Formula; Space group; Functional; Result
K6IBr3Cl2; C2/m; r2SCAN+rVV10; "nearest-neighbour K–Br distance 3.16 Å; nearest-neighbour K–Cl distance 3.18 Å; nearest-neighbour K–I distance 3.38 Å"
K3PO3Se; P2_1/m; r2SCAN shifted to the HSE06 gap; "direct absorption onset at α = 1 μm⁻¹ 4.70 eV; calculated blueshift of the absorption onset from the bandgap 0.21 eV; direct absorption onset at α = 10 μm⁻¹ 5.75 eV; α_dir(589 nm) 0.00 per μm; η_max of an ideal 0.5 μm thick solar cell (direct transitions only) 0.0 %"
Na2Bi(AsO4)(CO3); P2_1/m; DFT (r2SCAN); "electron effective mass along the a axis 0.43 m_e; m_e* along b 1.6 m_e"
half-Heusler VCoSn; F-43m; DFT (r2SCAN); splitting of the top two valence bands 0.00 eV
V3N2; R-3c; DFT (r2SCAN); "modulus of elasticity in shear 137 GPa; tensile modulus 356 GPa; Poisson ratio (ν) 0.30; ρ_calc 6.18 g cm⁻³; bulk modulus under hydrostatic loading 300 GPa; universal anisotropy 0.19"
Sc2InAl; Cmmm; DFT (r2SCAN); maximum ρλ over the transport axes 18.3 ×10⁻¹⁶ Ω m²
CaAgSeF; P4/nmm; DFT (r2SCAN); bulk elastic modulus 66 GPa
ZrNb3Co8; P3m1; DFT (r2SCAN); net spin moment 1.01 μB/atom